With HLE17, we obtain for the (101) surface of Ta4Ir (space group I4/m) (9.0 Å film) a D(E) averaged from about 0.2 eV below to about 0.2 eV above EF of 0.912 states/eV per atom.
With DFT-PBEsol, we obtain for the (1 1 0) face of Y-Sc-Ag compound Y2ScAg (space group No. 123) (7.4-Å-thick slab) a D(E) averaged from about 0.2 eV below to about 0.2 eV above EF of 1.474 states/eV per atom.
With rev-vdW-DF2, we obtain for the (1 0 0) face of Cr-Ru compound CrRu2 (space group No. 62) (5.1-Å-thick slab) a D(E) averaged from about 0.2 eV below to about 0.2 eV above EF of 1.256 states/eV per atom.
With DFT-r2SCAN, we obtain for the (0 1 0) face of Ag-Cu compound AgCu6 (space group No. 71) (5.2-Å-thick slab) a D(E) averaged from about 0.2 eV below to about 0.2 eV above EF of 0.337 states/eV per atom.
With DFT-PBEsol, we obtain for the (10-11) face of Ag-Cu compound Ag5Cu4 (space group No. 164) (9.5-Å-thick slab) a D(E) averaged from about 0.2 eV below to about 0.2 eV above EF of 0.282 states/eV per atom.
Calculations on a (1 0 0)-oriented HfPTe surface (space group No. 71) (10.8-Å-thick slab) with DFT-PBEsol yield a D(E) averaged from about 0.2 eV below to about 0.2 eV above EF of 0.299 states/eV per atom.
With DFT-r2SCAN, we obtain for the (1 1 1) face of Pd-In compound PdIn2 (space group No. 225) (7.3-Å-thick slab) (remark: doubtful) a D(E) averaged from about 0.2 eV below to about 0.2 eV above EF of 0.450 states/eV per atom.
Calculations on a sheet of TiSTe (space group R-3m) (3 layers) with optB88-vdW yield a D(E) averaged from about 0.2 eV below to about 0.2 eV above EF of 0.441 states/eV per atom.